DFT results

| formula | space group | case | experiment | theory | remark | E_f [eV/atom] |
|---|---|---|---|---|---|---|
| LaAgO3 | Pm-3m | - | - | MACE-MPA-0 (machine-learned potential) | - | -1.62 |
| TiWO5 | Amm2 | - | - | PBE | doubtful: it includes the strain energy of another functional's geometry | -2.44 |
| Al2YLaO6 | No. 123 | - | - | r²SCAN | - | -3.57 |
| SnO2 | P6422 | - | SnO2 (tetragonal, P42/mnm): formation enthalpy = -580.7 kJ/mol (298 K) | PBE | - | -1.03 |
| TaHf5C4 | No. 164 | - | - | PBEsol | - | -0.74 |
| PdPt2CoSi4 | No. 6 | - | - | r²SCAN | doubtful: it includes the strain energy of another functional's geometry | -0.59 |
| Hf3ZrTiN5 | Imm2 | - | - | PET-OMAD-S (machine-learned potential) | - | -1.94 |
| Ta8C3N5 | No. 47 | Pmmm order with 58% unlike pairs | - | MACE-MPA-0 (machine-learned potential) | - | -0.84 |